| formula | space group | theory | result |
|---|---|---|---|
| MnF2 | Pbcn | r2SCAN+U | nearest neighbours (Mn–F) 2.08 Å |
| UO$_{2}$Cl$_{2}$ | Pnma, No. 62 | r2SCAN | nearest neighbours (U–O) 1.74 Å; nearest neighbours (U–Cl) 2.74 Å |
| MoLaBa$_{2}$O$_{6}$ | P2$_{1}$/c, No. 14 | r2SCAN+U | nearest neighbours (Mo–O) 1.92 Å; nearest neighbours (La–O) 2.34 Å; nearest neighbours (Ba–O) 2.72 Å |
| wurtzite LiCl | - | r2SCAN | nearest neighbours (Li–Cl) 2.37 Å |
| Pt$_{2}$PdNiO$_{6}$ | Cmmm, No. 65 | r2SCAN+U | nearest neighbours (Pd–O) 1.96 Å; nearest neighbours (Pt–O) 2.00 Å; nearest neighbours (Ni–O) 2.14 Å |
| GaYb | Pm-3m, No. 221 | r2SCAN | nearest neighbours (Yb–Ga) 3.08 Å |
| LiNbO3-type ZnTiO3 | R3c | r2SCAN | nearest neighbours (Ti–O) 1.86 Å; nearest neighbours (Zn–O) 2.01 Å |
| Ta$_{2}$Ba$_{3}$O$_{8}$ | R-3m, No. 166 | r2SCAN | nearest neighbours (Ta–O) 1.84 Å; nearest neighbours (Ba–O) 2.57 Å |
| Ca4DyO(BO3)3 | Cm | r2SCAN | nearest neighbours (B–O) 1.37 Å; nearest neighbours (Dy–O) 2.22 Å; nearest neighbours (Ca–O) 2.31 Å |
| VB$_{2}$O$_{4}$ | C2/c, No. 15 | r2SCAN+U | nearest neighbours (B–O) 1.44 Å; nearest neighbours (V–O) 2.13 Å |
| AgAu2O4 | I41/a | r2SCAN | nearest neighbours (Au–O) 2.00 Å; nearest neighbours (Ag–O) 2.22 Å |
| K$_{2}$GeAs$_{2}$ | Ibam, No. 72 | r2SCAN+rVV10 | nearest neighbours (Ge–As) 2.46 Å; nearest neighbours (K–As) 3.37 Å |
| ZnBa$_{2}$S$_{3}$ | Pnma, No. 62 | r2SCAN+rVV10 | nearest neighbours (Zn–S) 2.31 Å; nearest neighbours (Ba–S) 3.14 Å |
| NbCu$_{2}$LaBa$_{2}$O$_{8}$ | I4/mcm, No. 140 | r2SCAN | nearest neighbours (Nb–O) 1.96 Å; nearest neighbours (Cu–O) 1.99 Å; nearest neighbours (La–O) 2.52 Å; nearest neighbours (Ba–O) 2.83 Å |
| Ba2TmNbO6 | Fm-3m | r2SCAN | nearest neighbours (Nb–O) 2.00 Å; nearest neighbours (Tm–O) 2.20 Å; nearest neighbours (Ba–O) 2.97 Å |
| Zn$_{3}$Rb$_{4}$F$_{10}$ | I4/mmm, No. 139 | r2SCAN | nearest neighbours (Zn–F) 2.01 Å; nearest neighbours (Rb–F) 2.84 Å |